Simulation summary

amorphous SiO2 with 2.1 OSiMe3 and 2.1 OH per nm², Ru atom (in O4Ru; bonded to 4 O) of reacted RuO4 (turned into CH3O4Ru (with CH3 from the slab, on Si)), adsorbed at an areal density of 0.69/nm² / r²SCAN+rVV10 (remark: one small patch, and a learned potential made the glass; the surface is metastable, as it has a lower form; other products may be lower) / shortest bond length Ru-O 1.68 Å / longest bond length Ru-O 1.90 Å / height above the adsorbate-free surface's top heavy atom 0.0 Å
conversion of adsorbed BH3 and adsorbed iodine into adsorbed BH2 and adsorbed HI on Mo(321) / rev-vdW-DF2 (remark: this method missed its lab check) / activation barrier from the separately adsorbed reactants 2.60 eV
InGaZnO4 (amorphous, low density, 5.24 g/cm³), O atom (bonded to 2 In and 2 Zn; 2.44 Å from the defect) at interstitial H (charge -1; as H on metal; nearest metals Zn at 1.8 Å, In at 1.9 Å, Zn at 2.7 Å, Ga at 2.7 Å and In at 2.8 Å) / r2SCAN meta-GGA (remark: not checked against measurements; a learned potential made the glass; usually not the lowest form at this charge; includes a lasting rearrangement of the glass; without the cell's charged background, about 0.2 eV higher per unit of positive charge; with the core hole its sign may differ) / initial-state O 1s binding-energy shift (relative to its element's mean in the defect-free film) 0.07 eV / initial-state O 1s binding-energy shift (relative to the same atom without the defect) -0.26 eV
amorphous phase of In-Ga-Zn-O with 3:2:1 cation stoichiometry, Ga atom (bonded to 4 O; 3.97 Å from the defect) at interstitial H (charge +1; as a hydroxyl; nearest metals Ga at 2.4 Å, Zn at 2.5 Å, Ga at 3.1 Å, In at 3.2 Å and Zn at 3.7 Å) / HSE06 on r²SCAN geometries (remark: such values missed their lab check; a learned potential made the glass) / quadrupole coupling C_Q of ⁷¹Ga -13.3 MHz
bare Ru(0001), bis(cyclopentadienyl)dihydridomolybdenum adsorbed, 1.01 nm² cell / optB88-vdW//r²SCAN+rVV10 (remark: not checked against measurements; crowded by its periodic images; the adsorbed molecule has a nearly broken bond) / molecular adsorption energy (negative if bound) -3.63 eV
amorphous phase of In-Ga-Zn-O with 4:2:3 cation stoichiometry, O atom (of a hydroxyl; neighbours Zn at 2.02 Å (which has 4 O), Zn at 2.05 Å (4 O), In at 2.30 Å (6 O); H at 0.993 Å; 0.99 Å from the defect) at interstitial H (charge +1; as a hydroxyl; nearest metals Zn at 2.3 Å, Zn at 2.4 Å, In at 2.7 Å, In at 2.8 Å and Ga at 2.9 Å) / LAK with a full core hole on r²SCAN geometries (remark: such values missed their lab check; a learned potential made the glass; the structure isn't a minimum in HSE06; includes a lasting rearrangement of the glass) / shift of the onset of the O K-edge absorption (relative to the same atom without the defect) 1.75 eV / shift of the centroid of the O K-edge absorption (relative to the same atom without the defect) 1.07 eV
gaseous BeS, name: beryllium monosulfide / binary-encounter-Bethe (BEB) theory on Hartree-Fock orbitals with an ωB97M-V threshold (remark: not checked against measurements) / peak total electron-impact ionization cross section 7.32 Å² / electron energy at the peak of the ionization cross section 50 eV
polar Pca2₁ phase of ZrO2 with 6.25 cat.% Sc and F on 3.12% of anion sites, no applied stress, one quasirandom Zr30Sc2O62F2 supercell, lowest-energy route found for polarity inversion of 32 f.u., path unconstrained / HSE06 on r²SCAN+rVV10 geometries / theoretical band gap (at the transition state) 5.46 eV